First-principles data

[M06-SX] CsVCl3 (P63/mmc) (remark: doubtful: the run may have ended in a false, metastable or unconverged electronic or spin state): net magnetic moment μ = 0.50 μ_B/atom
[B3PW91] FeTlCl6 (No. 148): theoretical E_gap = 2.13 eV
[LDA (VWN)] YHCl2 (P63/mmc): average electron effective mass = 0.74 m_0
[PBEsol] Sc2GeTe (No. 156), P3m1 order with 25% unlike pairs: volume = 22.8 Å3/atom
[PBEsol] GaIn3P3As (No. 156): enthalpy of formation = -0.21 eV atom⁻¹
[LDA] inverse Heusler Mn2CoGe (F-43m), -2.25% biaxial strain in the (001) plane, other dimensions held: near-Fermi-level density of states (DOS, window half-width ≈ 0.2 eV) = 0.829 states/eV per atom, ⟨vF⟩ = 1.347 10⁵ m/s, spin polarization ratio near the Fermi energy = 86.66 %, largest atomic spin magnetic moment = 2.347 μB, magneto-crystalline anisotropy energy per atom (positive values indicate an easy axis) = 0.021 meV per atom, volumetric magnetocrystalline anisotropy Kmc (positive for easy axis, negative for easy plane) = 0.331 MJ/m³
[HSE06] Hf2PbSrO6 (No. 51), Pmma order with 67% unlike pairs: optical reflectivity at a wavelength of 589 nm = 13.80 %, refractive index n (λ = 589 nm) = 2.182, extinction coefficient k at 589 nm = 0.000, refractive index n (λ = 193 nm) = 2.964, extinction coefficient k at 193 nm = 1.283
[MS-B86bl] Bi4Ta3 (No. 139), on the lattice of Ta3Sb4: near-Fermi-level density of states (DOS, window half-width ≈ 0.2 eV) = 0.506 states/eV per atom
[MACE-MPA-0 (machine-learned potential)] TaYN2O (No. 12): lowest optical-branch frequency at the BZ center (negative for an imaginary mode) = -142.3 1/cm
[PBEsol] CoPt3Cu4 (C2/m): volume = 12.9 Å3/atom
[PET-OMat-S (machine-learned potential)] InWO4 (No. 164): lowest optical-branch frequency at the BZ center (negative for an imaginary mode) = 20.84 1/cm
[PBEsol] Hg3Mg2S4Se (No. 119): B0 = 57 GPa
[HSE06] ZnCoBa2O2S2 (No. 156) (remark: doubtful: two programs disagree under PBEsol): theoretical E_gap = 3.09 eV
[MACE-MPA-0 (machine-learned potential)] Cd3Cr (No. 221) (remark: not the ground state): B0 = 61 GPa
[HSE06] AuLuO2 (No. 166): theoretical smallest direct gap = 3.619 eV
[r2SCAN] CoFe4Sb4 (No. 87): net magnetic moment μ = 1.30 μ_B/atom